DFT results

compound  system  functional  remark  result
antipolar Pbca HfO<sub>2</sub> (100) slab in vacuum (4 cation layers)  indices defined for lattice constants 10.0, 5.2, 5.0 Å, nothing adsorbed  r2SCAN+rVV10  not checked against measurements; it may have no barrier to the lower form; only metastable  average cation Bader charge in cation layer 1 from the surface (averaged over both surfaces) 2.57 e; average cation Bader charge in cation layer 2 from the surface (averaged over both surfaces) 2.65 e
antipolar Pbca ZrO<sub>2</sub> (100) slab in vacuum (6 cation layers)  1 O removed from each face of the 27 Å² slab cell with 2 Cl added for each one, indexed using cell edges of 10.1, 5.3 and 5.1 Å  r2SCAN+rVV10  not checked against measurements  average cation Bader charge in cation layer 1 from the surface (averaged over both surfaces) 2.58 e; average cation Bader charge in cation layer 2 from the surface (averaged over both surfaces) 2.68 e; average cation Bader charge in cation layer 3 from the surface (averaged over both surfaces) 2.68 e
free-standing (110) slab of tetragonal (P42/nmc) Hf<sub>0.5</sub>Zr<sub>0.5</sub>O<sub>2</sub> with 6 cation layers  indexed with a = 3.6 Å, b = 3.6 Å, c = 5.2 Å, alternating Hf/Zr layers, coverage of 2 HF per 26 Å² surface cell on each side  r2SCAN+rVV10  not checked against measurements; it may have no barrier to the lower form; only metastable  average cation Bader charge in cation layer 1 from the surface (averaged over both surfaces) 2.74 e; average cation Bader charge in cation layer 2 from the surface (averaged over both surfaces) 2.67 e; average cation Bader charge in cation layer 3 from the surface (averaged over both surfaces) 2.68 e